DFT results

1. face-centered cubic Sr: DFT (PBEsol) lattice constant a 5.920 Å; vs observed: a = 6.07 Å (fcc, 298 K)